r2SCAN+rVV10//rev-vdW-DF2 run on the reaction CH3CC* → CH2CC* + H* on Ru(10-15) (remark: the same calculation in rev-vdW-DF2 missed its lab check) finished: activation barrier from the adsorbed reactant = 0.34 eV
rev-vdW-DF2 run on SiI3* → SiI2* + I* on Mo(110) (remark: this method missed its lab check; a reactant or product has no intact minimum; further bonds break past the saddle) finished: activation barrier from the adsorbed reactant = 0.01 eV
optB88-vdW//rev-vdW-DF2 run on the reaction Rh(CH2CHCHCH2)(Cp)* → Rh(CH2CHCHCH2)* + (Cp)* on Rh(111) (remark: the same calculation in rev-vdW-DF2 missed its lab check; the saddle has no imaginary mode on a rigid slab; the top lies below the separated reactants or products) finished: activation barrier from the adsorbed reactant = -0.02 eV, energy of the transition state relative to the gas-phase reactant = -2.82 eV
r2SCAN+rVV10//rev-vdW-DF2 run on the reaction HCl* → Cl* + H* on Si-terminated C54-TiSi2(111) (remark: the same calculation in rev-vdW-DF2 missed its lab check) finished: activation barrier from the adsorbed reactant = 0.08 eV, energy of the transition state relative to the gas-phase reactant = -0.15 eV
optB88-vdW//rev-vdW-DF2 run on reaction Mo((CH3)3CNH)(NH)* → Mo((CH3)3CNH)N* + H* on Mo/N-terminated β-Mo2N(001) (remark: the same calculation in rev-vdW-DF2 missed its lab check) finished: activation barrier from the adsorbed reactant = 1.25 eV
RPBE//rev-vdW-DF2 run on dissociation of adsorbed IrF into adsorbed Ir and F on Ir(111) with 3.9 preadsorbed C atoms per nm², 1.03 nm² of surface per periodic cell (remark: the saddle has no imaginary mode on a rigid slab; the layer rearranges into a higher form than its reference, and a lower one may exist; the search may have missed a lower arrangement of the layer) finished: activation barrier from the adsorbed reactant = 1.88 eV, reverse activation barrier from the separately adsorbed products = 0.36 eV, energy of the transition state less that on the clean surface, both relative to the gas = 0.28 eV
optB88-vdW//rev-vdW-DF2 run on dissociation of adsorbed HF into adsorbed F and H on Si-terminated tetragonal MoSi2(112) (remark: the same calculation in rev-vdW-DF2 missed its lab check; the surface itself rearranges) finished: activation barrier from the adsorbed reactant = 0.38 eV, energy of the transition state relative to the gas-phase reactant = 0.10 eV